First-principles data

| crystal | space group | case | theory | remark | result |
|---|---|---|---|---|---|
| L1₂-ordered AgPt3 | - | - | AM05 | - | density of states within about 0.4 eV of the Fermi level 0.908 states/eV per atom |
| Ge5Te6 | C2/m, monoclinic | antimony-on-germanium substitution (site 1 of 3), 1 of 15 replaced | r²SCAN | - | density of states within about 0.4 eV of the Fermi level 0.472 states/eV per atom |
| NiPtSi8Ti6 | Pm, monoclinic | neutral titanium vacancy defect (site 6 of 6), calculated in a cell of 32 atoms | r²SCAN+rVV10 | - | density of states within about 0.4 eV of the Fermi level 0.543 states/eV per atom |
| Ge7V10 | P-31m, trigonal | aluminum-on-germanium substitution (6-fold site), 14.3% Al-doped | LDA | - | density of states within about 0.4 eV of the Fermi level 0.811 states/eV per atom |
| CuBSe2 | C2/m | - | AM05 | - | density of states within about 0.4 eV of the Fermi level 0.212 states/eV per atom |
| BaIn5Pt | P4/mmm, tetragonal | - | HSE06 | - | density of states within about 0.4 eV of the Fermi level 0.310 states/eV per atom |
| Fe6Co2Pt | Immm | - | r²SCAN | - | density of states within about 0.4 eV of the Fermi level 0.525 states/eV per atom; spin polarisation near the Fermi level -47.42 %; largest spin moment on one atom 3.018 μB |
| Ir4MgSb3Sr2 | C222, orthorhombic | - | GGA-PBEsol | - | density of states within about 0.4 eV of the Fermi level 0.515 states/eV per atom |
| AuCo4Nb | F-43m, cubic | neutral antisite niobium on the gold sublattice, calculated in a cell of 24 atoms | r²SCAN | - | density of states within about 0.4 eV of the Fermi level 0.916 states/eV per atom; spin polarisation near the Fermi level -33.67 %; net spin moment of the cell 26.63 μB; largest spin moment on one atom 1.834 μB |
| AlCa2Cu4Ge3 | P-4m2, tetragonal | neutral antisite aluminum on the copper sublattice (site 3 of 3), calculated in a cell of 30 atoms | r²SCAN+SOC | doubtful | density of states within about 0.4 eV of the Fermi level 0.325 states/eV per atom |
| Ag2Cu | P3m1 | Li substituting for Ag (site 6 of 6), 1 in 24 | GAM | - | density of states within about 0.4 eV of the Fermi level 0.271 states/eV per atom |
| GeNb2Ni2Si | P4mm, tetragonal | neutral niobium vacancy defect (next to 1 Ge, 4 Nb, 4 Ni and 4 Si), calculated in a cell of 24 atoms | r²SCAN | - | density of states within about 0.4 eV of the Fermi level 0.627 states/eV per atom |
| GaOTi3 | Cmcm, orthorhombic | niobium-on-titanium substitution (site 2 of 2), 1 of 18 replaced | GGA-PBEsol | - | density of states within about 0.4 eV of the Fermi level 0.659 states/eV per atom |
| LiRh4Sn7 | P1, triclinic | middle impurity pair | HSE06 | - | density of states within about 0.4 eV of the Fermi level 0.360 states/eV per atom |
| Ge3RhSr | I4mm, tetragonal | - | r²SCAN | - | density of states within about 0.4 eV of the Fermi level 0.367 states/eV per atom |
| HfTe | P-6m2 | - | HSE12 | - | density of states within about 0.4 eV of the Fermi level 0.106 states/eV per atom |